* amorphous InGaZnO4 generated with a cooling rate of 270 K/ps, Ga atom (neighbours O at 1.85, 1.86, 1.86 and 1.93 Å; nearest metal In at 3.05 Å; 2.41 Å from the defect) at an O vacancy (charge +2; the missing O was bonded to 1 In and 2 Ga; nearest metals Ga at 2.1 Å, In at 2.2 Å, Ga at 2.4 Å, Zn at 3.0 Å and Ga at 3.0 Å): HSE06 on r²SCAN geometries (remark: such values missed their lab check; a learned potential made the glass; includes a lasting rearrangement of the glass) ⁷¹Ga NMR quadrupolar coupling parameter C_Q 34.2 MHz, quadrupolar asymmetry 0.16